r2SCAN on HSE06 geometries gives Be on Ga's site next to S on O's site in beta-Ga2O3 [C2/m] (charge 0, spin 1/2, on the Ga site with 4 O at a mean 1.84 Å and the O site with 3 Ga at a mean 1.91 Å, about Cs symmetry, nucleus: O with 3 Ga at 1.84 to 1.93 Å, 3.07 Å from the atom with the most spin, mean of 2 alike) (remark: this charge is never the stable one) a CQ(¹⁷O) of 6.56 MHz and a site spin magnetisation (Voronoi-cell integration) of 0.020 electrons.
r2SCAN on HSE06 geometries predicts that an O vacancy complexed with Si at the Hf position in hafnium zirconate [Pc] (polar orthorhombic phase, Hf and Zr in alternate (001) planes, charge +1, spin 1/2, on the O site with 2 Hf and 2 Zr at a mean 2.19 Å, about C1 symmetry, nucleus: O with 2 Zr at 2.05 to 2.10 Å and 1 Hf at 2.14 Å, 5.09 Å from the atom with the most spin) (remark: this charge is never the stable one) has a CQ(¹⁷O) of 1.66 MHz and a site spin magnetisation (Voronoi-cell integration) of 0.014 electrons.
r2SCAN on HSE06 geometries gives C on Al's site next to Zn on Al's site in α-Al2O3 [R-3c] (charge +1, spin 1/2, about C1 symmetry, nucleus: O with 3 Al at 1.77 to 1.87 Å, 2.58 Å from the atom with the most spin) a CQ(¹⁷O) of 3.82 MHz and a site spin magnetisation (Voronoi-cell integration) of 0.054 electrons.
r2SCAN on HSE06 geometries gives Sc at the Hf position complexed with F at the O position in ferroelectric orthorhombic hafnium(IV) oxide (charge +1, spin 1/2, on the O site with 3 Hf at a mean 2.10 Å, about C1 symmetry, nucleus: O with 2 Hf at 2.14 to 2.24 Å and 1 Sc at 2.27 Å, with the most spin) (remark: a lower, rearranged state exists; the electron may be partly the host's own) a CQ(¹⁷O) of -11.5 MHz and a site spin magnetisation (Voronoi-cell integration) of 0.695 electrons.
r2SCAN on HSE06 geometries gives Nb on Zr's site in monoclinic ZrO2 [P21/c] (charge -1, spin 1, about C1 symmetry, nucleus: O with 3 Zr at 2.15 to 2.22 Å and 1 Nb at 2.28 Å, 2.28 Å from the atom with the most spin) a CQ(¹⁷O) of 0.43 MHz and a site spin magnetisation (Voronoi-cell integration) of 0.046 electrons.